Calculated properties

orthorhombic hafnium(IV) oxide (space group Pca2$_1$), complex formed by substitutional C on the O site and substitutional Sr on the Hf site ($\mathrm{C_{O}}$–$\mathrm{Sr_{Hf}}$), defect charge -1, O site with CN = 3, C1 point symmetry by r2SCAN -> bond length C-O (at the defect) 1.469 Å, net spin moment 1 μB
NbAl3 (space group I4/mmm), Zr on Al's site, the lowest of the inequivalent sites, rich limits set by the pure elements or spontaneous vacancies, ignoring other compounds by r2SCAN (remark: not checked against measurements) -> solution energy (Nb-rich, Zr from bulk Zr) 0.33 eV, solution energy (Al-rich, Zr from bulk Zr) 0.97 eV